[Au(HSO4)(H2O)3]²⁺(aq) ⇌ [Au(SO4)(H2O)3]⁺(aq) + H⁺(aq), ligand, in any protonation state: sulfate by ωB97M-V/SMD//B3LYP-D4 with 12 explicit outer waters (remark: this method missed its lab check; the method's mean absolute error on like measurements is 1.6 log units) → −log₁₀ Ka (T = 25 °C) -8.1, standard molar Gibbs energy of reaction at 25 °C -46.2 kJ mol⁻¹
AlN2Ti in I4_1/amd, No. 141, Bi-on-N substitution (Bi_{N}), alloy with an ordered atomic arrangement by optB86b-vdW on r²SCAN geometries (remark: not checked against measurements) → defect formation energy of dissolved Bi, chemical potentials set by bulk Bi and N2 14.21 eV
pristine Ta-terminated θ-TaN (0001) surface, ordered monolayer of the thiol C10H5F17S (R-SH → RS* + ½ H2, R = 1H,1H,2H,2H-perfluorodecyl), surface density 3.36 molecules per nm², 1 in each cell by BEEF-vdW on rev-vdW-DF2 geometries (remark: this kind of calculation missed its lab check; such changes were mostly too negative) → work-function modification Δϕ due to the coating -0.47 eV
the product complex of the gas-phase protolysis YCl3 + HI → YCl2I + HCl, singlet by ωB97X-D3(BJ) → separation of the hydrogen and chlorine atoms between which the reaction forms a bond 1.32 angstrom, Mayer bond order for the hydrogen–chlorine bond established in the course of the reaction 0.84
dehydrated amorphous SiO2 surface exposing strained silicon atoms and bearing 1.4 free OH groups per square nanometer, N atom (bonded to 2 C and Zr, and to Si of the surface; one of 2 alike) of intact adsorbed Zr(NMe2)4, adsorption density 0.69 nm⁻² by r²SCAN ΔSCF on r²SCAN+rVV10 geometries (remark: not checked against measurements; one small patch, and a learned potential made the glass; the surface is metastable, as it has a lower form) → N 1s BE shift vs. N bonded to 2 C and Zr in TDMAZ vapor 2.15 eV, initial-state contribution to the N 1s core-level shift relative to N bonded to 2 C and Zr in gas-phase Zr(NMe2)4 2.68 eV, screening part of the nitrogen 1s chemical shift, ref. N bound to 2 C and Zr in gaseous TDMAZ -0.53 eV
HNMe2 adsorbed on fluorinated monoclinic ZrO2(001), with 7.5 bridging F per nm², non-dissociative adsorption, θ = 0.93 nm⁻² by r²SCAN+rVV10 → total Bader charge summed over the adsorbate atoms, net of nuclear charge 0.12 e, VL shift upon adsorption -0.81 eV
clean InAs (111)B substrate with the (2×2) surface structure, reaction H2O(g) → OH* + H* (dissociative adsorption) at two atoms of one trimer (bare As and bare As), slab model with a 1.92 nm² lateral cell by rev-vdW-DF2//r²SCAN+rVV10 (remark: r2SCAN+rVV10 missed its lab check on barriers) → Ea from the adsorbed state 1.28 eV, ETS − E(separated reactants) 1.06 eV, reverse activation energy 0.60 eV, overall barrier height, largest energy difference between any state and a later, higher one 1.28 eV
α-Al2O3, Ni-on-Al substitution (Ni_{Al}), spin state with total moment 0 μB for defect charge +1 and 1 μB for defect charge 0 by HSE06 → donor level (1+/0) above Ev 1.48 eV, donor level (1+/0) below Ec 6.63 eV
rhombohedral FOY, Cd-on-Y substitution (Cd_{Y}) by G0W0 from r²SCAN + r²SCAN relaxation energies (remark: the carriers may be the host's own; a charge may not be stable; the host's gap may be too narrow; the carriers probably lie mostly on the host's atoms; not converged with the cell's size; not checked against measurements) → donor level (1+/0) above Ev 1.88 eV
gas-phase dissociative ionization e⁻ + Co(EtCp)F → Co(EtCp)⁺ + F + 2 e⁻ by r²SCAN-D4//ωB97X-D3(BJ) (remark: not checked against measurements) → Eth (thermochemical, 0 K) 11.93 eV
hydrogen-terminated silicon (111) surface with one H on each topmost atom, one impact of a neutral 25 eV Ar atom, normal incidence, b(H) = 1.72 Å and b(Si) = 1.72 Å, with H 1.5 Å above the top and Si at it, Ts = 0 K, taken at maximum projectile force by r²SCAN (remark: not checked against measurements; one trajectory, not a mean) → E_pot − E_pot(slab at rest, projectile at ∞) 16.78 eV
gaseous MnCp(CO)(N2), name: carbonyl(cyclopentadienyl)(dinitrogen)manganese by binary-encounter-Bethe (BEB) theory on Hartree-Fock orbitals with an ωB97M-V threshold (remark: not checked against measurements; a ground state's spin is unsure) → total electron-impact ionization cross section at 50 eV 16.5 Å², total electron-impact ionization cross section at 70 eV 18.1 Å², total electron-impact ionization cross section at 100 eV 18.3 Å², total electron-impact ionization cross section at 200 eV 15.3 Å², total electron-impact ionization cross section at 500 eV 9.47 Å², total electron-impact ionization cross section at 1000 eV 5.87 Å²
subsurface interstitial B under the stepped Ir(211) surface, 1.4 B atoms/nm², most stable site 2.15 to 4.3 Å deep by rev-vdW-DF2 → z(B) − z(top atoms of clean surface) -3.73 angstrom, B–Ir NN distance 2.06 angstrom, Bader charge of the boron atom 0.38 e
reaction Al(CH3CH(CH2)CH3)3* → Al(CH3CH(CH2)CH3)2* + CH3CH(CH2)CH3* on Al/Ni-terminated NiAl(110) precovered with 1.8 dmap per nm², 1.64 nm² cell, dmap: 1-dimethylamino-2-propoxide by harmonic transition-state theory on RPBE//rev-vdW-DF2 (remark: the layer rearranges into a higher form than its reference, and a lower one may exist; the search may have missed a lower arrangement of the layer; may be too fast, as any rise to the separated fragments isn't counted; the reactant is unbound in this method, so this means little) → log10(kf/s⁻¹) at 200 °C -13.7, log10(kf/s⁻¹) at 300 °C -9.5, log10(kf/s⁻¹) at 400 °C -6.6
C_O + F near the interface of amorphous SiO2 on amorphous InGaZnO4, within non-crystalline InGaZnO4, 5.4 Å from interface no. 1 by TASK (remark: one site in one model; shallow levels aren't counted; includes a wider rearrangement of the stack) → stable charge state at the VBM of amorphous InGaZnO4 5 e, stable defect charge for the Fermi level at the bottom of the conduction band of amorphous InGaZnO4 3 e
decomposition of adsorbed Mo(NH3)(CO)4 to adsorbed Mo(CO)4 and NH3 over the Mo/N-terminated (001) surface of β-Mo2N by optB88-vdW//rev-vdW-DF2 (remark: the same calculation in rev-vdW-DF2 missed its lab check; only an estimate, as no saddle converged) → reaction barrier measured from the adsorbed reactant 0.56 eV